First-principles data

mu-Nb6Fe7, j: 1.1, double counting: fixed, bands: r2scan, kelvin: 600
functional: r2SCAN+DMFT at 600 K with J = 1.1 eV and a fixed double counting, paramagnetic, with an assumed rate for phonons
paramagnetic-state electrical resistivity at 600 K from dynamical mean-field theory: 84 μΩ·cm

TiV2O6 in P42/mnm
functional: r2SCAN+U
mass per unit volume: 4.52 g/cc
energy relative to the most stable decomposition products: 15 meV per atom

hexagonal Y3PdAl3Ge2 in No. 189
functional: r²SCAN
net spin moment: 0.0 μB/atom

Cr4GeS8 in F-43m
functional: r²SCAN
bulk elastic modulus: 63 GPa

α-NaVO3, element: O, site: O3
functional: BSE on r2SCAN
Bethe-Salpeter exciton binding energy E_b of the first O 1s absorption peak: 1.9 eV
X-ray linear dichroism (XLD) at the oxygen K edge: 2.58 Mb

tetragonal YAu8Al4 in No. 139
functional: r²SCAN
bulk elastic modulus: 117 GPa

Pd5Te2 in C2/c
functional: r²SCAN
enthalpy of formation: -0.2 eV/atom

Al4SiC4 in P63mc
functional: Boltzmann equation in r2SCAN
off-diagonal share of the lattice thermal conductivity at 300 K from r2SCAN Boltzmann transport: 1.17 %
max-to-min anisotropy ratio of the phonon thermal conductivity at 300 K from r²SCAN BTE calculations: 1.62
minimum over directions of the lattice thermal conductivity κ_l at 300 K from r2SCAN Boltzmann transport: 19.92 W m⁻¹ K⁻¹
⟨Γ/ω⟩ (phonon BTE, r2SCAN, 300 K): 0.89 %
orientation-averaged phonon thermal conductivity at 300 K from r²SCAN Boltzmann transport calculations: 28.13 W m⁻¹ K⁻¹
r²SCAN κ_l,avg at T = 300 K and grain size d = 50 nm: 13.6 W m⁻¹ K⁻¹

tetragonal Hf2NbAl in No. 123, spin-orbit: if heavy
functional: the Boltzmann equation for a metal (r2SCAN, scaled by Ziman's formula, with PBEsol's spin-orbit correction)
phonon contribution to the resistivity at 77 K from Ziman's formula with the r2SCAN functional and any spin-orbit coupling (SOC) correction: 8.89 μΩ·cm

RbCuO in I4/mmm
functional: r2SCAN+rVV10
net spin moment: 0.0 μB/atom

CsLaTe2 in R-3m, (10-14) surface
functional: r2SCAN+rVV10
ionisation energy: 4.6 eV

tetragonal La2Ni3ZnSi4 in No. 115, spin-orbit: if heavy
functional: anisotropic Eliashberg theory in r2SCAN
anisotropic Eliashberg T_c (r2SCAN, with any spin-orbit correction): 0.3 K

Sr4Zn in Cmcm
functional: r²SCAN
calculated band gap E_g: 0.0 eV

cubic Rb2PdF6 in No. 225
functional: the Bethe-Salpeter equation for an X-ray absorption spectrum (on r2SCAN's bands)
Bethe–Salpeter F 1s photoabsorption cross section at the lowest-energy peak: 2.08 Mb

Na4SiO4 in P-1
functional: a calculation of effective masses (r2SCAN on HSE06's structure, without spin-orbit coupling)
splitting between the spin-up and spin-down conduction band minima: 0.00 eV
energy separation to the next conduction band at the CBM: 1.99 eV
smallest separation ΔE_min to the next band for near-edge hole states: 0.00 eV
smallest principal effective mass of holes: 16.60 m_0
m_h* along the heaviest direction: 29.62 m_0
absolute VBM offset between spin channels: 0.00 eV

tetragonal Ti5SiSb2 in No. 140
functional: r²SCAN
shear modulus: 72 GPa
elastic modulus (E): 183 GPa